Computed values

Task: estimate the transition-state theory on r²SCAN+rVV10 result for the reaction PH2* → PH* + H* (decomposition of an adsorbed fragment; the group's H moves to a surface Si atom that is two bonds from its site, and its P atom bonds to a surface Si atom that is bonded to its site) at the two atoms of one dimer (Si-PH2 and Si-H) on otherwise clean silicon(001)-2×1, strained by +1.5% in-plane (2.44 nm² cell) (remark: this method missed its lab check on barriers; a bare dimer is flat rather than buckled in some state; a spin crossing wasn't calculated; on this stretched face a flat dimer may be lower).
Answer: base-10 logarithm of the barrier-crossing rate constant in s⁻¹ at 400 °C 6.7, base-10 logarithm of the barrier-crossing rate constant in s⁻¹ at 600 °C 8.1, base-10 logarithm of the barrier-crossing rate constant in s⁻¹ at 800 °C 8.9 and base-10 logarithm of the barrier-crossing rate constant in s⁻¹ at 1000 °C 9.5

Q: What does vdW-DF2 give for Bi(NMe2)3 adsorbed on bare Cu(111) (coverage 0.67 per nm², intact) (remark: the same calculation in r2SCAN+rVV10 missed its lab check; partly dissociated, with a bond stretched by over 18%; at best metastable, as a reacted form is lower in r2SCAN+rVV10)?
A: The electronic adsorption energy ΔE_ads, exothermic negative is -1.30 eV.

Q: What does transition-state theory on HSE06-D3(BJ)//r²SCAN+rVV10 give for the reaction O-H* + MoO2Cl2 → O-MoO2Cl* + HCl at a full inhibitor layer of acetic acid (bound by AcOH + OH* → C2H3O2* + H2O; 5.7 per nm²), less one molecule per cell, on wurtzite-structure (B4) CoO(0001) with 5.7 bridging OH per nm², standing in for the native oxide of cobalt (1.40 nm² cell, gas at 10 Pa) (remark: not checked against measurements; with estimated vibrations)?
A: The Arrhenius desorption energy E_des of the gaseous product, T = 400 °C is 0.41 eV and the log10(k_des/s⁻¹) of the gaseous product at 400 °C is 11.9.

Task: estimate the BEEF-vdW on rescaled rev-vdW-DF2 geometries result for outward hopping of atomic C at the Ru(101̄0) facet (1.4 C atoms/nm², from its most stable site 2.15 to 4.3 Å deep to that up to 2.15 Å deep).
Answer: overall ΔE‡ (no ZPE correction) 1.51 eV

Task: estimate the r²SCAN+rVV10 result for a free-standing (010) film of 6 cation layers cut from antipolar orthorhombic (Pbca) ZrO2 (indexed on a 10.1 × 5.3 × 5.1 Å cell, with 2 × (O replaced by 2 F) on each face per 51 Å² cell) (remark: not checked against measurements).
Answer: average cation Bader charge in cation layer 1 from the surface (averaged over both surfaces) 2.70 e, average cation Bader charge in cation layer 2 from the surface (averaged over both surfaces) 2.68 e and average cation Bader charge in cation layer 3 from the surface (averaged over both surfaces) 2.68 e

Q: What does r²SCAN give for an O atom (neighbours Zn at 1.97 Å (which has 4 O), Zn at 1.98 Å (4 O), Zn at 1.99 Å (5 O), Zn at 2.06 Å (4 O); 2.74 Å from the defect) at an O vacancy (charge +1; the missing O was bonded to 1 Ga and 2 Zn; nearest metals Zn at 1.4 Å, Ga at 1.8 Å, Zn at 3.0 Å, Zn at 3.3 Å and Ga at 3.4 Å) in amorphous GaZnO_x (Ga/Zn = 1/2) (remark: not checked against measurements; a learned potential made the glass; this form is never the stable one in HSE06)?
A: The contact hyperfine parameter for O-17 is -39.3 MHz, the principal ¹⁷O HFCC (smallest in magnitude) is -28.8 MHz, the oxygen-17 principal hyperfine parameter A of intermediate magnitude is -29.2 MHz and the largest-magnitude principal value of the ¹⁷O hyperfine tensor is -59.8 MHz.

Task: estimate the transition-state theory on r²SCAN+rVV10 (no better than guessing on published processes) result for the initial uptake of MoCl5 after the inhibitor butylphosphonic acid (100 Pa; a full layer wherever it stays) on adsorbate-free Mo(110) against model SiOCH (methylated a-SiO₂, 2.8 Si-bound CH₃ and 1.4 OH per square nanometre) (precursor at 10 Pa) (remark: this method missed its lab check on sticking probabilities; first steps on ideal surfaces, not a film's selectivity; one patch of a glass that a learned potential made; the limits are for a further step that takes 1 s or no time; the slab may have a lower form; this approach missed its lab check on selectivity).
Answer: lower bound on the orders of magnitude by which uptake is faster on Mo(110) than on SiOCH at 250 °C -35.9 and orders of magnitude by which uptake on Mo(110) is faster than on SiOCH at 250 °C, upper limit 1.8

Q: What does scalar-relativistic r²SCAN give for an isolated pair of neutral Rh and Pd atoms (lowest electronic state found, relative to the separate atoms) (remark: not checked against measurements)?
A: The pair interaction energy at an interatomic distance of 0.8 Å is 559.5 eV, the pair interaction energy at an interatomic distance of 0.9 Å is 330.1 eV, the pair interaction energy at an interatomic distance of 1 Å is 200.9 eV, the pair interaction energy at an interatomic distance of 1.1 Å is 125.4 eV, the pair interaction energy at an interatomic distance of 1.2 Å is 79.34 eV and the pair interaction energy at an interatomic distance of 1.3 Å is 49.28 eV.